Calculated properties

Formula, Symmetry, Method, Result
La3Se4, I-43d, r2SCAN+rVV10, unscreened intraband plasma energy 2.07 eV; ħω of the lowest plasmon 10.30 eV; solar absorptance αs (opaque) 73 %; luminous transmittance of a 10 nm thick film 74 %; average interband ε₂ between 800 and 2500 nm 5.0
tetragonal VCr2Pt9, "P4/mmm, #123", r2SCAN meta-GGA, V 3d orbital occupancy per atom 3.7; DOS-weighted average of E − EF over occupied V 3d states -2.30 eV; Cr 3d orbital occupancy per atom 4.9; DOS-weighted average of E − EF over occupied Cr 3d states -2.09 eV; Pt 5d orbital occupancy per atom 8.9; DOS-weighted average of E − EF over occupied Pt 5d states -3.76 eV
orthorhombic SrCaAu2In4, "Amm2, #38", r2SCAN meta-GGA, modulus of rigidity 31.7 GPa; Young's modulus of elasticity 80.5 GPa; negative ratio of transverse to axial strain 0.27; crystal density 8.29 g/cm^3; bulk modulus −V(∂P/∂V) 57.8 GPa; elastic anisotropy (universal index) 0.55
orthorhombic MoSe2Cl12, "Fdd2, #43", r2SCAN + SOC, μ₀M_spin 0.06 T